crystal, system, method, remark, shortest F-Ti distance from the solute [Å], shortest F-W distance from the solute [Å], shortest F-N distance from the solute [Å], Bader charge of the F solute [e], Voronoi volume of the F solute [Å³]
F segregated to the coincidence interface between W(001) and TiN(001), "most stable site, one solute atom per 0.80 nm², matched at 8:9 surface cells, rotated by 45°, TiN strained by -0.2% and -0.2%", DFT (r2SCAN), "an idealized interface, with no sites tried inside the TiN", 2.11, 2.26, 2.54, -0.81, 15.0